Q: What does DFT-PBEsol give for SrCaHfSnO6 (F-43m) (remark: doubtful)?
A: The hole mass (harmonic mean over directions) is 1.168 m_e.

Q: What does MACE-MPA-0 (machine-learned potential) give for InCrO3 (Pna21)?
A: The bulk modulus is 177 GPa.

Q: What does DFT-PBE give for YCd4BiO4 (P4/mmm)?
A: The volume is 19.0 Å³/atom.

Q: What does WC give for Mo2SSe2Te (P3m1) (+1.5% biaxial strain in the (0001) plane, other dimensions held)?
A: The calculated smallest direct gap is 0.573 eV.